DFT results

- amorphous Al2O3 with 7.2 OH per 100 Å² of surface, reaction MoCl5 → MoCl4* + Cl* at a full inhibitor layer of hexanethiol (bound by HexSH + OH* → C6H13S* + H2O; 4.5 per nm²), less one molecule per cell,, surface cell area 1.11 nm², p = 10 Pa: transition-state theory on HSE06-D3(BJ)//r²SCAN+rVV10 (remark: not checked against measurements; one patch of a glass that a learned potential made; the slab has a lower form; the top may be a constrained point on the way into the layer; with estimated vibrations) log10 of the surface reaction rate constant relative to the adsorbed state, k in s⁻¹, T = 400 °C 4.8
- RuAl in Pm-3m, unsupported (100) film with a thickness of 1.04 nm, made, thickness 7 atomic layers, two Al-terminated surfaces, plus an ordered top-side Cl adlayer, areal density 5.6 at./nm²: RPBE on rescaled r²SCAN geometries DOS at E_F per conductor atom 0.683 states/(eV atom)
- gaseous InCl2(NiPr2), name: dichloro(diisopropylamido)indium: binary-encounter-Bethe (BEB) theory on Hartree-Fock orbitals with an ωB97M-V threshold (remark: not checked against measurements) ⟨σ_ion v⟩ for Maxwellian electrons at kT_e = 2 eV 5.6e-16 m³/s, ⟨σ_ion v⟩ for Maxwellian electrons at kT_e = 3 eV 4.6e-15 m³/s, ⟨σ_ion v⟩ for Maxwellian electrons at kT_e = 5 eV 3.1e-14 m³/s, ⟨σ_ion v⟩ for Maxwellian electrons at kT_e = 10 eV 1.7e-13 m³/s
- α-PbO2-type TiO2 with 1 Sr substituted for Ti and 1 O vacancy per 16 formula units, stress-free, lowest-energy arrangement identified: DFT-PBEsol (remark: the same calculation in r2SCAN+rVV10 missed its lab check; the rutile cell is partly reconstructed; the rutile cell can't hold a distortion that may lower it; the α-PbO2-type cell is partly reconstructed; these methods wrongly put other TiO2 phases below rutile; the α-PbO2-type cell's phonons weren't tested) total-energy difference (this phase minus rutile) -52.0 meV per formula unit
- CH3CCHCCH* dissociation to CH2CCHCCH* + H* on the CoSi(100) surface exposing both Co and Si: r²SCAN+rVV10//rev-vdW-DF2 (remark: not checked against measurements; the slab's lower magnetic state isn't used) energy of reaction with all species adsorbed separately 0.58 eV
- water-induced Ge–H bond rupture in GeH2(SiH3)–H, a cluster model for SiGe, in aqueous solution, 3 additional explicit water molecules, pure water, direct pathway without an adduct: B3LYP-D4/C-PCM (remark: this method missed its lab check; ωB97M-V's barriers for Ge and SiGe are far above those from measured etch rates) free energy rise between the two structures that determine the ωB97M-V barrier (25 °C) 190.3 kJ mol⁻¹
- reaction Mo(C6H6)2* → Mo(cyclo[CCHCHCHCHCH])(C6H6)* + H* on Mo(110) precovered with 11.4 O per nm², surface cell area 1.75 nm²: harmonic transition-state theory on r²SCAN+rVV10//rev-vdW-DF2 (remark: the same calculation in rev-vdW-DF2 missed its lab check on clean surfaces' barriers; the layer rearranges into a higher form than its reference, and a lower one may exist; the layer has a lower arrangement that the search missed; the barrier may be too high, as the path starts above the reactants' lowest state) log10 of the site-normalized backward rate constant in s⁻¹ at unit coverages, 300 °C -10.5
- one Hf atom on free-standing pristine monolayer 1T-HfS2, where it lands, in a periodic sheet of 48 atoms: r²SCAN+rVV10 E_HOMO vs. vacuum level on the side with the atom -4.87 eV, LUMO energy referenced to vacuum at the atom-bearing face -4.60 eV
- In-Ga-Zn oxide (amorphous, 2:1:1 metal atomic ratio), Zn atom (bonded to 4 O; 2.68 Å from the defect) at an O vacancy (charge +2; the missing O was bonded to 1 In, 1 Ga and 2 Zn; nearest metals Zn at 1.9 Å, Ga at 2.0 Å, In at 2.0 Å, Zn at 2.7 Å and Zn at 3.7 Å): HSE06 on r²SCAN geometries (remark: such values missed their lab check; a learned potential made the glass; includes a lasting rearrangement of the glass; the sign means little, as η is near 1) nuclear quadrupole coupling constant C_Q of ⁶⁷Zn 20.9 MHz
- AlN in P6_3mc, ordered alloy with C substituting for 1 of 8 Al atoms, B4 parent lattice, cell formula Al7CN8, cell symmetry P3m1, total charge 0, shear plane (10-10), shear direction [-12-10], all other stresses zero: DFT-PBEsol shear stress (true) at 1.4% applied shear strain 1.52 GPa, shear stress (true) at 3.5% applied shear strain 3.79 GPa, shear stress (true) at 7% applied shear strain 7.43 GPa, shear stress (true) at 10.5% applied shear strain 10.8 GPa, shear stress (true) at 14% applied shear strain 13.6 GPa, shear stress (true) at 17.5% applied shear strain 15.6 GPa
- initially bare m-ZrO2(-111) after substitution of 5.3 O/nm² by 2 F per O removed, 1.33 nm² surface cell: RPBE//r²SCAN+rVV10 shift of the vacuum level from the unmodified surface, relative to the potential deep in the slab 1.78 eV
- the gas-phase dissociative electron attachment e⁻ + ZnMe2(PMe3) → ZnMe(PMe3) + CH3⁻: r²SCAN-D4//ωB97X-D3(BJ) (remark: not checked against measurements) thermochemical reaction threshold ΔE(0 K) 3.01 eV
- surface of dried amorphous SiO2, with exposed Si atoms under strain and 1.4 free OH per square nanometre, O atom (in C2H4O; bonded to C, and to Si of the surface) of reacted MeCHO (inserted into a surface Si-O bond), surface coverage 0.69 nm⁻²: r²SCAN+rVV10 (remark: one small patch, and a learned potential made the glass; the surface is metastable, as it has a lower form; other products may be lower) O-C bond distance 1.43 Å, adsorbate–surface O–Si bond length 1.63 Å, height relative to the topmost heavy atom of the surface before adsorption -1.7 Å
- diamond cubic Si, Ti interstitial, charge +1, spin 3/2, about Td symmetry, nucleus: Si with 4 Si at 2.33 to 2.42 Å and 1 Ti at 2.47 Å, 2.47 Å from the atom with the most spin, mean of 4 alike: PBEsol on HSE06 geometries Voronoi spin population of the atom 0.062 electrons
- anatase TiO2 with 4 Al for Ti and 2 O vacancies in 12 formula units, lowest arrangement found, stress-free, space group C2/c, the ideal anatase cell's axes a ≤ b, single domain at 0 K and fixed strain: r²SCAN+rVV10 with PBEsol's Born charges and ε∞ (remark: this method missed its lab check) ΔD/(ε_0 ΔE) along b between E = ±1 MV/cm 16.9, field-induced polarization along b at 1 MV/cm 1.40 μC/cm2, energy-storage density W at E = 1 MV/cm (E ∥ b) 0.71 J/cm³
- SiF2N(CH3)2(ads) → N(CH3)2(ads) + SiF2(ads) on NiSi2(111) with Si termination: optB88-vdW//rev-vdW-DF2 (remark: the same calculation in rev-vdW-DF2 missed its lab check) E_a from the adsorbed reactant 0.61 eV
- L12 Pt3Ag in Pm-3m, geometry optimized at the r²SCAN level: r²SCAN + Boltzmann transport with a constant mean free path (remark: this method missed its lab check) ordinary Hall coefficient for ω_cτ ≪ 1 at 295 K (R_H < 0 for electrons) -0.822 ×10⁻¹⁰ m³/C
- ZnInGaO4 in R3m, vanadium (V, which isn't a vacancy) on In's site: DD-RSH-CAM (remark: less sure for a partly filled d or f shell; the host's gap may be too wide; this method missed its lab check) (1+/2+) defect level above the top of the valence band 1.36 eV, (1+/2+) defect level below the bottom of the conduction band 3.11 eV, (0/1+) defect level above the top of the valence band 2.40 eV, (0/1+) defect level below the bottom of the conduction band 2.06 eV
- HI adsorbed on Al/Ni-terminated NiAl(110): detailed balance with unit sticking on rev-vdW-DF2 (remark: this method missed its lab check on binding energies; some starts fell apart, so it may be short-lived) log10 k_des (s⁻¹) at 200 °C 10.2, log10 k_des (s⁻¹) at 300 °C 10.8, log10 k_des (s⁻¹) at 400 °C 11.2
- butanal adsorbed on hydroxylated anatase TiO2(001), with 4.7 terminal OH per nm², adsorbed as the whole molecule, 0.78 per square nanometre: r²SCAN+rVV10 (remark: the real surface's reconstruction is left out; at best metastable, as a reacted form is lower in r2SCAN+rVV10; a bond of the surface opens) minimum O-Ti distance between adsorbate O and surface Ti 1.86 Å, minimum C-O distance between adsorbate C and surface O 1.47 Å, largest change in carbon-oxygen bond length on adsorption 0.173 Å, largest change in carbon-hydrogen bond length on adsorption -0.019 Å, maximum change in C–C bond length upon adsorption 0.015 Å
- gaseous CoF, name: cobalt monofluoride: r²SCAN-D4//ωB97X-D3(BJ) (remark: not checked against measurements) vertical detachment energy of the anion 1.66 eV
- Ti(N(CH3)2)4 adsorbed on Al-terminated γ-TiAl(110): rev-vdW-DF2 (remark: this method missed its lab check) surface binding energy of the adsorbate, E_b (negative if bound) -1.58 eV, E_f (vs. Ti(s), CH4(g), NH3(g), H2(g)) 4.22 eV
- zinc-blende AlAs in F-43m, Mo atom occupying an Al lattice site, q = +1, 2 unpaired spins: hybrid DFT (HSE06) onsite force constant Φ_ii of the molybdenum atom along any direction 14.2 eV/Å²
- gaseous ethylbenzene (PhEt), C atom (bonded to 3 C), isolated molecule: r²SCAN ΔSCF on r²SCAN+rVV10 geometries C 1s XPS binding energy on the vacuum scale with single-line experimental calibration 290.20 eV, C 1s XPS peak shift in binding energy, referenced to C with 4 bonded H neighbours in CH4 vapour -0.64 eV, C 1s CLS in the initial-state approximation, relative to C bonded to 4 H in an isolated CH4 molecule 0.85 eV, C 1s final-state shift (screening part only) vs. C bonded to 4 H in CH4(g) -1.49 eV